DFT results

compound; space group; method; remark; E_mix (ref. BaBiO₃ and BaSbO₃, both P1̄) [meV/atom]
Ba2BiSbO6; C2/m; r2SCAN+rVV10; doubtful: it includes the strain energy of another functional's geometry; -141.9